{"compound": "I41/amd TiO2(112) on Fd-3m Si(100)", "method": "r²SCAN+rVV10 with HSE06 band edges", "conduction offset (film less substrate) [eV]": -0.901, "measured": "the interface of Si with TiO2 (amorphous): conduction band offset = 0.1 eV (TiO2's edge is the higher, film)"}
{"compound": "BP (110) [F4̄3m]/AgGaTe₂ (101) [I4̄2d]", "method": "r²SCAN+rVV10", "work of separation [J/m²]": 0.713, "shortest distance across [Å]": 2.10, "interface dipole [eV]": 0.240}
{"compound": "GaSe (0001) [P6₃/mmc]/BeSe (111)A [F4̄3m] junction", "method": "r²SCAN+rVV10 with HSE06 band edges", "valence offset (film less substrate) [eV]": -0.270, "conduction offset (film less substrate) [eV]": -1.81}
{"compound": "MoO₃ (100) [Pnma]/La₂Zr₂O₇ (110) [Fd3̄m]", "method": "r²SCAN+rVV10", "work of separation [J/m²]": 0.310, "shortest distance across [Å]": 2.39, "interface dipole [eV]": 1.01}